## AlB2-type ScB₂
r2SCAN+SOC results
remark: not checked against measurements
ballistic conductance per area (across the (0001) plane): 0.642 ×10¹⁵ S/m²
ballistic conductance per area (across the (10-10) plane): 0.732 ×10¹⁵ S/m²
ballistic conductance per area (across the (11-20) plane): 0.728 ×10¹⁵ S/m²
ballistic conductance per area (across the (10-11) plane): 0.708 ×10¹⁵ S/m²
ballistic conductance per area (mean over all planes): 0.708 ×10¹⁵ S/m²

## gaseous CH2CHCHCO, 10 Pa in N₂ carrier gas at 100 Pa
unimolecular rate theory on ωB97M-V//PBE0-D3(BJ) results
remark: this method missed its lab check on main-group rates; faster routes may be missing; the fastest channel needs a change of spin, so may be far slower; a species has a lower, rearranged form
log10 of an upper bound on the total one-step unimolecular decomposition rate in s⁻¹ (100 °C): -20.2
log10 of an upper bound on the total one-step unimolecular decomposition rate in s⁻¹ (200 °C): -12.3
log10 of an upper bound on the total one-step unimolecular decomposition rate in s⁻¹ (300 °C): -7.4
log10 of an upper bound on the total one-step unimolecular decomposition rate in s⁻¹ (400 °C): -4.0
temperature at which an upper bound on the total one-step unimolecular decomposition rate reaches 0.01 s⁻¹: 485 °C

## initially bare Cu(100), after adsorbing 1.0 I per nm², removal of one surface atom as Cu(g), 1.01 nm² cell
rev-vdW-DF2//r2SCAN+rVV10 results
remark: not checked against measurements; an upper bound
removal energy (at the easiest site found, with any ligands taken from the surface): 4.02 eV

## chlorine-covered silicon (001)-2×1 surface with a single subsurface germanium atom immediately under the reacting site, reaction SiH4(g) + Cl* → H* + SiH3Cl(g) (exchange with a surface group; the two bonds swap partners) at a surface Si atom, surface cell area 2.36 nm²
transition-state theory on r2SCAN+rVV10 results
remark: not checked against measurements
log10 of the rate of crossing the barrier in s⁻¹ (from the gas at 1 Torr, per free site, 400 °C): -8.4
log10 of the rate of crossing the barrier in s⁻¹ (from the gas at 1 Torr, per free site, 600 °C): -5.8
log10 of the rate of crossing the barrier in s⁻¹ (from the gas at 1 Torr, per free site, 800 °C): -4.1
log10 of the rate of crossing the barrier in s⁻¹ (from the gas at 1 Torr, per free site, 1000 °C): -2.9

## sphalerite-type AlN with In occupying 8.33% of the cation sublattice, fully relaxed, single Al₄₄In₄N₄₈ SQS
DFT-r2SCAN results
remark: not checked against measurements
energy relative to the wurtzite phase: 26.9 meV per formula unit

## amorphous SiOC (9 at.% C, no H, modeled as Si₄₂C₁₀O₆₄), one NH3 molecule, guest in the ring of 9 Si, 2 C and 7 O forming one cell's bottleneck, centered 1.71 Å from the nearest atom of the guest-free glass, with a closest N–Si contact of 1.90 Å
r2SCAN on r2SCAN+rVV10 geometries results
remark: not checked against measurements; the glass is a bond-switching model; for the intact gas, which may also react with the glass
barrier to permeation (highest point of the easiest path through the glass, relative to the free gas): 0.63 eV
barrier to diffusion (highest point of the easiest path through the glass, relative to the lowest site): 1.76 eV

## reaction NH₃* + O* → NH₂* + OH* on the Co/Si-terminated CoSi₂(110) surface
optB88-vdW//rev-vdW-DF2 results
remark: not checked against measurements
reaction energy (each species adsorbed separately): 0.36 eV

## gas-phase reaction NH3 + cyclo[CH2SiH2CH2SiH2] → CH3SiH2CH2SiH2NH2, second reactant: a molecular model of a carbosilane ring of two Si; surface modeled: a low-k organosilicate
transition-state theory with Eckart tunneling on ωB97M-V//ωB97X-D3(BJ) results
remark: not checked against measurements
log10 of the reaction probability per collision (100 °C, high-pressure limit): -22.8
log10 of the reaction probability per collision (200 °C, high-pressure limit): -18.8
log10 of the reaction probability per collision (300 °C, high-pressure limit): -16.2
log10 of the reaction probability per collision (400 °C, high-pressure limit): -14.4

## gas-phase dissociative ionization e⁻ + PCl2(NHMe) → PCl(NHMe) + Cl⁺ + 2 e⁻
B2GP-PLYP-D3(BJ)//ωB97X-D3(BJ) results
remark: not checked against measurements
thermochemical threshold energy at 0 K: 16.32 eV

## polar Pca2₁ ZrO₂ with cation-site fractions of 3.12% In and 3.12% Nb, fully relaxed, one Zr₃₀InNbO₆₄ SQS, uniform shift-across (SA) switching path through Pbcm, O passing through the cation planes
DFT-PBEsol results
remark: the same calculation in r2SCAN+rVV10 missed its lab check; real films switch at far lower fields
intrinsic coercive field from the path's steepest slope (forward): 14.3 MV/cm
intrinsic coercive field from the path's steepest slope (backward): 14.3 MV/cm

## asymmetric 35.4° grain boundary (1 -4 1)/(-11 -4 5) (Σ27) in L12 Al3Lu
PBEsol + Landauer transport results
remark: the same calculation in r2SCAN missed its lab check on pure metals' clean boundaries
specific resistance: 1.72 fΩ m²
mean electron reflection probability (incident from the (1 -4 1) grain): 51.0 %
mean electron reflection probability (incident from the (-11 -4 5) grain): 50.4 %
Landauer conductance per area: 0.2954 ×10¹⁵ S/m²

## Ag (Fm3̄m)
DFT-r2SCAN results
remark: not checked against measurements
electron-phonon coupling constant λ: 0.140
transport electron-phonon coupling constant λ_tr: 0.131
logarithmic average phonon energy ω_log: 12.1 meV
lab value: electron–phonon coupling constant = 0.1 (point-contact (transport-like) lambda, free-electron model, point-contact spectroscopy)

## InGaZnO₄ (P2/m), S_{O}, cation-ordered structure, O site coordinated by 2 Ga + 2 Zn, average distance 2.03 Å, total magnetic moment 1 μB for q = +1 and 0 μB for q = 0, metastable configuration for q = 0
DFT-r2SCAN results
remark: one charge is never the lowest (negative U); this method missed its lab check
transition level above valence band (+1/0): 0.22 eV
transition level below conduction band (+1/0): 1.57 eV

## gaseous SiFCl2⁺, singlet, cation of: dichlorofluorosilyl radical
ωB97X-D3(BJ) results
zero-point energy: 0.196 eV

## hydroxylated monoclinic ZrO2(-111), with 4.5 bridging OH per nm², reaction Hf(NEtMe)4 → Hf(NEtMe)3* + NEtMe* (with further changes of bonds; Hf(NEtMe)4 = tetrakis(ethylmethylamido)hafnium), 1.33 nm² cell, gas at 10 Pa
transition-state theory on r2SCAN+rVV10 results
remark: this method missed its lab check on sticking probabilities; a higher saddle may lie on the way; an upper limit; includes a rearrangement of the surface; no saddle was found; other bonds change too
log10 of the net rate per site in s⁻¹, ignoring competing reactions (150 °C): 4.1
log10 of the net rate per site in s⁻¹, ignoring competing reactions (250 °C): 4.1
log10 of the net rate per site in s⁻¹, ignoring competing reactions (350 °C): 4.0
log10 of the net rate per site in s⁻¹, ignoring competing reactions (450 °C): 4.0

## first transition state in the aqueous cleavage of the Ge-N bond of Ge(OH)3-NHGeH3 (a cluster model of germanium oxynitride) by H3PO4, 3 further explicit waters, etchant at 1 mol/L, associative path; at this point: Ge-O forms
ωB97M-V/SMD//B3LYP-D4 results
Ge-N Wiberg bond order (bond to the leaving group): 0.63
intrinsic atomic orbital charge on the central Ge: 1.73 e
intrinsic atomic orbital charge on the leaving N: -0.85 e
Ge-O Wiberg bond order (forming bond): 0.06

## gas-phase DEA reaction AlH₃(PH₃) + e⁻ → AlH₂(PH₃) + H⁻
PBE0-D3(BJ)//ωB97X-D3(BJ) results
remark: not checked against measurements
thermochemical threshold energy at 0 K: 2.77 eV

## γ-TiAl(110) (Al-terminated) with an atomic C adlayer, 1.37 nm² surface supercell
rev-vdW-DF2 results
remark: not checked against measurements; the surface itself rearranges; lies above a mixture of thinner and denser layers in rev-vdW-DF2
mean formation energy per adsorbate (4.4 per nm², against CH4(g) and H2(g)): 1.39 eV
mean formation energy per adsorbate (6.6 per nm², against CH4(g) and H2(g)): 1.38 eV

## aqueous Ge-H bond hydrolysis in GeH(GeH₃)₂-H (a Ge model cluster), no further explicit waters, etchant at 1 mol/L, direct path with no adduct
PBE0-D3(BJ)/SMD//B3LYP-D4 results
remark: this method missed its lab check
Gibbs energy of the reactant complex relative to the separated reactants (25 °C): 10.5 kJ/mol
Gibbs energy of the transition state relative to the separated reactants (Ge-O forms, Ge-H breaks and H transfer, 25 °C): 206.0 kJ/mol
Gibbs energy of the product complex relative to the separated reactants (25 °C): 22.9 kJ/mol

## NEt3 adsorbed on bare Cu2O(111), coverage 0.81 per nm², intact
RPBE-D3//r2SCAN+rVV10 results
adsorption energy (negative if bound): -1.97 eV

## CH₃NHC* → CH₃NC* + H* on Ru(0001)
rev-vdW-DF2 results
N-H distance in the transition state (breaking bond): 1.49 Å
magnitude of the transition state's imaginary frequency (rigid slab): 1280 cm-1
net Bader charge on the adsorbate in the transition state: -0.48 e
zero-point correction to the forward barrier: -0.23 eV

## La_Hf + V_O complex at the (010)-plane 180° domain wall in Pca2₁ orthorhombic HfO₂, Pbca-type DW (tetragonal-mode reversal, no polar-layer shift), charge state +1, complex at (0, 0, 0) and (-0.25, -0.25, 0.25) of the nonpolar parent, 3-coordinate O site, 53 Å² of DW per complex, DW migration with O crossing the cation plane
r2SCAN+rVV10 results
remark: not checked against measurements
barrier for the same area of wall without the defect: 0.826 eV

## gas-phase reaction Zn(NEt2)2 → Zn(NEt2) + NEt2
ωB97M(2)//PBE0-D3(BJ) results
remark: not checked against measurements
bond dissociation enthalpy at 298 K: 313.5 kJ/mol

## MoF₆ + (CH₃)₂NNH₂ → Mo(CH₃N(CH₃)NH)F₅ + HF (protonolysis, gas phase)
transition-state theory with Eckart tunneling on r2SCAN-D4//ωB97X-D3(BJ) results
remark: the same calculation in ωB97M-V missed its lab check on rates
log10 of the rate constant in cm³ molecule⁻¹ s⁻¹ (100 °C, high-pressure limit): -18.6
log10 of the rate constant in cm³ molecule⁻¹ s⁻¹ (200 °C, high-pressure limit): -18.0
log10 of the rate constant in cm³ molecule⁻¹ s⁻¹ (300 °C, high-pressure limit): -17.5
log10 of the rate constant in cm³ molecule⁻¹ s⁻¹ (400 °C, high-pressure limit): -17.2